Formula, Space group, Functional, Shear modulus [GPa], Young's modulus [GPa]
GaV4SiC2, "P-6m2, No. 187", DFT (r2SCAN), 131, 323
In2PdLi, "Fm-3m, No. 225", r2SCAN+rVV10, 35, 93